O at an interstitial site in amorphous In-Zn oxide (In:Zn = 2:1 at. ratio), at a site where it rests at charge 0 as a peroxide ion, with O bonded to Zn at 1.96 Å, In at 2.20 Å, In at 2.56 Å, and O bonded to Zn at 2.03 Å, In at 2.23 Å / HSE06 (relaxed in HSE06) (remark: a learned potential made the glass; not checked against measurements, and a related check on crystals missed; one site in one model; the glass itself moved as HSE06 relaxed it) / (0/1−) defect level below the bottom of the conduction band 0.23 eV / (1−/2−) defect level below the bottom of the conduction band 0.63 eV / (0/2−) defect level above the top of the valence band 1.52 eV / (0/1−) defect level above the top of the valence band 1.72 eV / (1−/2−) defect level above the top of the valence band 1.31 eV